Simulation summary

- Sr6Hg4Sn3Ge (space group C2, monoclinic): LDA (remark: doubtful: it includes the strain energy of another functional's geometry) mixing energy relative to Sr3Hg2Sn2 and Sr3Hg2Ge2 in the Immm structure 6.572 meV/atom